Calculated properties

TiN in Fm-3m, no. 225, scandium diffusion via vacancies, Ti-site species + V_Ti pair, chemical-potential range cut off by elemental precipitation or spontaneous vacancies, stability against other compounds not imposed by PBEsol on r²SCAN geometries (remark: the same calculation in r2SCAN missed its lab check; diffusion in real samples may be far faster) => activation energy of diffusion with equilibrium vacancies (Ti-rich) 6.49 eV, activation energy of diffusion with equilibrium vacancies (N-rich) 3.95 eV
Ni3Si in Pm-3m, no. 221, gallium diffusion via vacancies, Ni-site species + V_Ni pair, chemical-potential range cut off by elemental precipitation or spontaneous vacancies, stability against other compounds not imposed by optB86b-vdW on r²SCAN geometries (remark: the same calculation in r2SCAN missed its lab check; an upper bound; diffusion in real samples may be far faster) => activation energy of diffusion with equilibrium vacancies (Ni-rich) 2.31 eV, activation energy of diffusion with equilibrium vacancies (Si-rich) 1.71 eV
Ni2Al3 in P-3m1, no. 164, zinc diffusion via vacancies, Ni-site species + V_Ni pair, chemical-potential range cut off by elemental precipitation or spontaneous vacancies, stability against other compounds not imposed by PBEsol on r²SCAN geometries (remark: the same calculation in r2SCAN missed its lab check; an upper bound; diffusion in real samples may be far faster) => activation energy of diffusion with equilibrium vacancies (Ni-rich) 4.78 eV, activation energy of diffusion with equilibrium vacancies (Al-rich) 3.23 eV
TiSi in Pnma, no. 62, rhodium diffusion via vacancies, Si-site substitution plus Si vacancy, b < c < a cell convention, element-rich limits at the elemental phases or spontaneous vacancy onset, ignoring other compounds by PBEsol on r²SCAN geometries (remark: the same calculation in r2SCAN missed its lab check; an upper bound; diffusion in real samples may be far faster) => activation energy of diffusion with equilibrium vacancies (Ti-rich) 3.12 eV, activation energy of diffusion with equilibrium vacancies (Si-rich) 4.83 eV
RuAl in Pm-3m, no. 221, silicon diffusion via vacancies, Si on an Ru site next to an Ru vacancy, the lowest-energy complex having Si shifted to Al's site, μ limits set by elemental references or spontaneous vacancies, other phases excluded by RPBE on r²SCAN geometries (remark: the same calculation in r2SCAN missed its lab check; diffusion in real samples may be far faster) => activation energy of diffusion with equilibrium vacancies (Ru-rich) 2.45 eV, activation energy of diffusion with equilibrium vacancies (Al-rich) 1.18 eV
W2C in P-31m, no. 162, iridium diffusion via vacancies, W-site species + V_W pair, chemical-potential range cut off by elemental precipitation or spontaneous vacancies, stability against other compounds not imposed by PBEsol on r²SCAN geometries (remark: the same calculation in r2SCAN missed its lab check; diffusion in real samples may be far faster) => activation energy of diffusion with equilibrium vacancies (W-rich) 4.35 eV, activation energy of diffusion with equilibrium vacancies (C-rich) 4.25 eV
HfC in Fm-3m, Ir migration by the vacancy mechanism, on C's site, paired with a vacancy of C, rich limits set by the pure elements or spontaneous vacancies, ignoring other compounds by r²SCAN (remark: this method missed its lab check; diffusion in real samples may be far faster) => activation energy of diffusion with equilibrium vacancies (Hf-rich) 3.17 eV, activation energy of diffusion with equilibrium vacancies (C-rich) 4.62 eV
AuAl2 in Fm-3m, no. 225, silver diffusion via vacancies, Al-site species + V_Al pair, chemical-potential range cut off by elemental precipitation or spontaneous vacancies, stability against other compounds not imposed by RPBE on r²SCAN geometries (remark: the same calculation in r2SCAN missed its lab check; diffusion in real samples may be far faster) => activation energy of diffusion with equilibrium vacancies (Au-rich) 1.64 eV, activation energy of diffusion with equilibrium vacancies (Al-rich) 2.27 eV
ZrN in Fm-3m, no. 225, bismuth diffusion via vacancies, Zr-site species + V_Zr pair, chemical-potential range cut off by elemental precipitation or spontaneous vacancies, stability against other compounds not imposed by optB86b-vdW on r²SCAN geometries (remark: the same calculation in r2SCAN missed its lab check; diffusion in real samples may be far faster) => activation energy of diffusion with equilibrium vacancies (Zr-rich) 6.80 eV, activation energy of diffusion with equilibrium vacancies (N-rich) 3.98 eV
Ru2Al3 in I4/mmm, no. 139, iridium diffusion via vacancies, Ru-site species + V_Ru pair, chemical-potential range cut off by elemental precipitation or spontaneous vacancies, stability against other compounds not imposed by optB86b-vdW on r²SCAN geometries (remark: the same calculation in r2SCAN missed its lab check; diffusion in real samples may be far faster) => activation energy of diffusion with equilibrium vacancies (Ru-rich) 5.65 eV, activation energy of diffusion with equilibrium vacancies (Al-rich) 3.98 eV
IrO2 in P42/mnm, Si migration by the vacancy mechanism, on Ir's site, paired with a vacancy of Ir, rich limits set by the pure elements or spontaneous vacancies, ignoring other compounds by r²SCAN (remark: this method missed its lab check; diffusion in real samples may be far faster) => activation energy of diffusion with equilibrium vacancies (Ir-rich) 8.20 eV, activation energy of diffusion with equilibrium vacancies (O-rich) 5.34 eV
TaN in P-6m2, no. 187, hafnium diffusion via vacancies, Ta-site species + V_Ta pair, chemical-potential range cut off by elemental precipitation or spontaneous vacancies, stability against other compounds not imposed by RPBE on r²SCAN geometries (remark: the same calculation in r2SCAN missed its lab check; diffusion in real samples may be far faster) => activation energy of diffusion with equilibrium vacancies (Ta-rich) 6.41 eV, activation energy of diffusion with equilibrium vacancies (N-rich) 4.52 eV